Computed values

We ran DFT (LDA) on a substitutional germanium impurity at the gallium site in GaIn3As3Sb in No. 160 (1 out of 4) (remark: doubtful: it includes the strain energy of another functional's geometry) and found that its energy of substitution is 0.91 eV.
We ran DFT-PBEsol on a neutral Ba-on-In antisite in BaIn2S2Se2 in Cccm (28-atom cell, from the pure elements) (remark: doubtful) and found that its formation enthalpy is -0.89 eV.
We ran DFT-PBEsol on the (110) surface of NbPd in P4/mmm (11.8 Å film) and found that its γ_surf is 2.43 J/m2.
We ran DFT-PBEsol on a substitutional mercury impurity at the gallium site (13-fold site) in intermetallic VCo2Ga3 in No. 123 (1 out of 12) and found that its energy of substitution is 1.34 eV.